DFT results

Q: What does LDA give for a dilute Ca solute in Ti3N (R-3c)?
A: The ΔH_sol(Ca on Ti site) is 2.56 eV, the ΔH_sol(Ca on Ti site) at saturation is 2.56 eV and the volume change per Ca atom substituting for Ti is 7.3 Å³.